PtSSe monolayer on a GaS monolayer in AbbA CbA stacking, with PtSSe ordered Se-Pt-S from the bottom, sites lettered from the bottom, anions in capitals, strained to a common lattice; HSE06-D3(BJ) on r²SCAN+rVV10 geometries (remark: not checked against measurements; sensitive to the layer spacing, which this method didn't relax); energy with respect to the AbbA BaC stacking configuration -1.86 meV per unit cell
CaF2(111), reaction Ca* + 2 F* + HCOOH(g) → Ca vacancy + CaF(HCOO)(g) + HF(g) at a top Ca atom (originally bonded to 7 F), 1.52 nm² cell; ωB97M-V//r²SCAN+rVV10 (remark: r2SCAN+rVV10 missed its lab check on which materials etch); ΔE$_{overall}$ per atom removed 6.19 eV
Li/Hf co-doped rocksalt GaN with 4.17% Li and 8.33% Hf on the cation sites, stress-free, one quasi-random Ga42Hf4Li2N48 cell; DFT-LDA (remark: the same calculation in HSE06 missed its lab check); theoretical energy band gap (counting any defect levels) 0.97 eV
Mo diffusion along the (10-11)[1-210] symmetric tilt grain boundary in hcp Ru; GGA-PBEsol (remark: the same calculation in r2SCAN missed its lab check); relative stability of substitutional Mo (energy above the lowest-energy Mo state there) 0.00 eV; energy of the Mo–vacancy pair on the Ru lattice sites above the Mo ground-state configuration there 2.16 eV